formula	method	remark	result
amorphous HfO2-Lu2O3 (molar ratio 90.1:9.9)	r²SCAN+rVV10	a learned potential made the glass; this method failed its lab check; its conductivities tend to be low	k_AF (T = 100 K) 0.418 W/mK; k_AF (T = 150 K) 0.576 W/mK; k_AF (T = 200 K) 0.697 W/mK; k_AF (T = 250 K) 0.785 W/mK; k_AF (T = 400 K) 0.926 W/mK; k_AF (T = 500 K) 0.970 W/mK
amorphous C56B44 (2.501 g/cc)	r²SCAN+rVV10	a learned potential made the glass; this method failed its lab check; its conductivities tend to be low	k_AF (T = 100 K) 0.463 W/mK; k_AF (T = 150 K) 0.859 W/mK; k_AF (T = 200 K) 1.25 W/mK; k_AF (T = 250 K) 1.58 W/mK; k_AF (T = 400 K) 2.25 W/mK; k_AF (T = 500 K) 2.49 W/mK
amorphous Zr0.66Hf0.34O2	r²SCAN+rVV10	a learned potential made the glass; this method failed its lab check; its conductivities tend to be low	k_AF (T = 600 K) 1.12 W/mK
amorphous Hf0.67Mg0.33O1.36N0.2	r²SCAN+rVV10	a learned potential made the glass; this method failed its lab check; its conductivities tend to be low	k_AF (T = 600 K) 0.969 W/mK
amorphous Si93Zr7 oxynitride with 20% N	r²SCAN+rVV10	a learned potential made the glass; the cells have voids; this method failed its lab check; its conductivities tend to be low	k_AF (T = 600 K) 1.11 W/mK
amorphous La2O3-ZrO2-GeO2 (molar ratio 34.2:56.4:9.4)	r²SCAN+rVV10	a learned potential made the glass; this method failed its lab check; its conductivities tend to be low	k_AF (T = 100 K) 0.420 W/mK; k_AF (T = 150 K) 0.564 W/mK; k_AF (T = 200 K) 0.662 W/mK; k_AF (T = 250 K) 0.729 W/mK; k_AF (T = 400 K) 0.829 W/mK; k_AF (T = 500 K) 0.858 W/mK
amorphous In68Sn32 oxide	r²SCAN+rVV10	a learned potential made the glass; this method failed its lab check; its conductivities tend to be low	k_AF (T = 600 K) 0.883 W/mK
amorphous C85Si15 at 2.106 g/cm³	r²SCAN+rVV10	a learned potential made the glass; this method failed its lab check; its conductivities tend to be low	k_AF (T = 100 K) 0.414 W/mK; k_AF (T = 150 K) 0.677 W/mK; k_AF (T = 200 K) 0.897 W/mK; k_AF (T = 250 K) 1.07 W/mK; k_AF (T = 400 K) 1.41 W/mK; k_AF (T = 500 K) 1.54 W/mK
amorphous (CaO)0.575(Al2O3)0.277(SiO2)0.079(MgO)0.069	r²SCAN+rVV10	a learned potential made the glass; this method failed its lab check; its conductivities tend to be low	k_AF (T = 600 K) 1.19 W/mK
amorphous As29Se38Te33	r²SCAN+rVV10	a learned potential made the glass; this method failed its lab check; its conductivities tend to be low	k_AF (T = 600 K) 0.136 W/mK
amorphous Se49Ge28Si23	r²SCAN+rVV10	a learned potential made the glass; this method failed its lab check; its conductivities tend to be low	k_AF (T = 100 K) 0.157 W/mK; k_AF (T = 150 K) 0.170 W/mK; k_AF (T = 200 K) 0.175 W/mK; k_AF (T = 250 K) 0.179 W/mK; k_AF (T = 400 K) 0.182 W/mK; k_AF (T = 500 K) 0.183 W/mK
amorphous HfO2-Sc2O3 (molar ratio 72.6:27.4)	r²SCAN+rVV10	a learned potential made the glass; this method failed its lab check; its conductivities tend to be low	k_AF (T = 600 K) 1.09 W/mK
amorphous B61C31N8 (1.539 g/cc)	r²SCAN+rVV10	a learned potential made the glass; this method failed its lab check; its conductivities tend to be low	k_AF (T = 100 K) 0.362 W/mK; k_AF (T = 150 K) 0.600 W/mK; k_AF (T = 200 K) 0.814 W/mK; k_AF (T = 250 K) 0.993 W/mK; k_AF (T = 400 K) 1.33 W/mK; k_AF (T = 500 K) 1.46 W/mK
amorphous In2O3-ZnO (34.7 mol% ZnO, balance In2O3)	r²SCAN+rVV10	a learned potential made the glass; this method failed its lab check; its conductivities tend to be low	k_AF (T = 100 K) 0.468 W/mK; k_AF (T = 150 K) 0.615 W/mK; k_AF (T = 200 K) 0.716 W/mK; k_AF (T = 250 K) 0.784 W/mK; k_AF (T = 400 K) 0.883 W/mK; k_AF (T = 500 K) 0.912 W/mK
amorphous In2O3-Ga2O3-ZnO (34.2 mol% Ga2O3 and 29.1 mol% ZnO, balance In2O3)	r²SCAN+rVV10	a learned potential made the glass; this method failed its lab check; its conductivities tend to be low	k_AF (T = 100 K) 0.439 W/mK; k_AF (T = 150 K) 0.572 W/mK; k_AF (T = 200 K) 0.661 W/mK; k_AF (T = 250 K) 0.721 W/mK; k_AF (T = 400 K) 0.814 W/mK; k_AF (T = 500 K) 0.842 W/mK
amorphous SnO2-WO3-SiO2 (molar ratio 72:18:10)	r²SCAN+rVV10	a learned potential made the glass; this method failed its lab check; its conductivities tend to be low	k_AF (T = 600 K) 0.731 W/mK